Simulation summary

Task: estimate the r2SCAN+rVV10 result for a free-standing (011) slab of polar orthorhombic (Pca21) ZrO2 with 12 cation layers (c-axis polarization, per 38 Å² cell: 1 extra F⁻ on the positive side, 1 F in place of O on the negative side) (remark: not checked against measurements).
Answer: distance between cation planes 1 and 2, counting from the positively polarised side 1.400 Å, distance between cation planes 2 and 3, counting from the positively polarised side 1.986 Å, distance between cation planes 3 and 4, counting from the positively polarised side 1.741 Å, distance between cation planes 4 and 5, counting from the positively polarised side 1.825 Å, distance between cation planes 5 and 6, counting from the positively polarised side 1.776 Å and distance between cation planes 6 and 7, counting from the positively polarised side 1.801 Å

Q: What does r2SCAN+rVV10 give for a free-standing (001) film of 2 cation layers cut from polar orthorhombic (Pca21) HfO2 (polar axis c, with 2 × (O replaced by 2 F) on each face per 26 Å² cell, faces named by its polarization as cut) (remark: not checked against measurements; the film left that phase as it relaxed, and what it became depends on the search)?
A: The distance between cation planes 1 and 2, counting from the positively polarised side is 2.803 Å.

Task: estimate the r2SCAN+rVV10 result for a free-standing Hf0.5Zr0.5O2 slab (parent phase: tetragonal P42/nmc, orientation: (112), cation layers: 7) (pristine surface, alternating planes of hafnium and zirconium, indexed using lattice parameters 3.6, 3.6 and 5.2 Å) (remark: not checked against measurements; the film left that phase as it relaxed, and what it became depends on the search).
Answer: distance between cation planes 1 and 2, counting inward from the surface (average of top and bottom faces) 1.466 Å, distance between cation planes 2 and 3, counting inward from the surface (average of top and bottom faces) 2.095 Å and distance between cation planes 3 and 4, counting inward from the surface (average of top and bottom faces) 1.761 Å